First-principles data

A 2D sheet of BiSbSe₃ was studied in HSE06, where its calculated direct band gap equals 1.492 eV.
A 2D sheet of BiSbSe₂Te (two layers, parallel, Se over Se) was studied in HSE06, where its calculated direct band gap equals 1.378 eV.
Within PBE+D3, a 2D sheet of ordered In₀.₅Ga₀.₅S (two layers, parallel, S over S) is found to have a calculated direct band gap of 1.707 eV.
Within HSE06, a 2D sheet of SnS₂ (two layers, parallel, S over S) is found to have a calculated direct band gap of 2.616 eV.